Computed values

Formula  Symmetry  Case  Theory  Remark  Result
rock-salt YP  Fm-3m  -  WC  -  density of states within about 0.4 eV of the Fermi level 0.111 states/eV per atom
SrIrCoO6  No. 149  neutral H interstitial defect (H_{i}), 27-site supercell  optB88-vdW  -  density of states within about 0.4 eV of the Fermi level 0.665 states/eV per atom; spin polarisation near the Fermi level -0.41 %; net spin moment of the cell 1.119 μB; largest spin moment on one atom 0.382 μB
TiCu2Al  No. 99  -  DFT-LDA  -  density of states within about 0.4 eV of the Fermi level 0.464 states/eV per atom
Hf3Ti4C2N5  No. 160  N-site O (ON) (site 2 of 5), dopant: O, 20%  DFT (r2SCAN)  doubtful: the average over energy may be far from the value at the Fermi level itself, and can even change the other way  density of states within about 0.4 eV of the Fermi level 0.353 states/eV per atom
MnP-type PtSi  -  -  DFT (PBEsol)  -  density of states within about 0.4 eV of the Fermi level 0.239 states/eV per atom; shear modulus (Hill average) 75.70 GPa; Young's modulus (Hill average) 201.2 GPa; Poisson's ratio (Hill average) 0.329; longitudinal speed of sound in a polycrystal 4.882 km/s; transverse speed of sound in a polycrystal 2.467 km/s
ScPt2Ag  No. 139  Ag-site Cd (CdAg), substitution level 1/8  r²SCAN+SOC  -  density of states within about 0.4 eV of the Fermi level 0.326 states/eV per atom
Cu2Al3  No. 164  Al-site Sc (ScAl) (6-fold site), substitution level 1/27  OFR2  -  density of states within about 0.4 eV of the Fermi level 0.300 states/eV per atom
infinite-layer SrCuO2  P4/mmm  Pb substituting for Sr, 1 in 8  DFT (PBEsol)  -  density of states within about 0.4 eV of the Fermi level 0.266 states/eV per atom